HSEsol run on baddeleyite-type hafnium oxide, tin at the hafnium position (Sn_Hf), in its lowest form at each charge (remark: not checked against measurements) finished: defect relaxation volume for q = 0 = 0.0 Å3, strain derivative of the formation energy in charge state 0 under tensile biaxial strain in the (001) plane = 28 meV/%, slope of defect formation energy vs. axial tensile strain, uniaxial stress in the [100] direction, q = 0 = 1 meV/%
HSE run on wurtzite aluminum nitride, oxygen–zinc defect pair (O_N–Zn_Al), in its lowest form at each charge (remark: not checked against measurements) finished: defect relaxation volume for q = 0 = 2.8 Å3, strain derivative of the formation energy in charge state 0 under tensile biaxial strain in the (001) plane = -54 meV/%, rate of change of the formation energy with uniaxial-stress tensile strain along [100], q = 0, lowest value over orientations = -23 meV/%, strain derivative of the defect formation energy for uniaxial stress along [100] (tensile strain positive), charge state 0, maximum over defect orientations = -13 meV/%